Computed values

compound & system & theory & remark & nuclear quadrupole coupling constant C_Q of ¹⁷O [MHz] \\
\hline
a-InGaZnO4 at a low density of 5.53 g/cm³ & O atom (bonded to 2 Ga and 1 Zn; 1.77 Å from the defect) at interstitial H (charge -1; as a hydroxyl; nearest metals Ga at 2.4 Å, In at 2.6 Å, In at 2.8 Å, Ga at 2.8 Å and In at 2.8 Å) & HSE06 on r2SCAN geometries & such values missed their lab check; a learned potential made the glass; the structure isn't a minimum in HSE06; metals trap two of the electrons, and in HSE06 such forms are almost never as stable as charge +1; includes a lasting rearrangement of the glass & 4.80 \\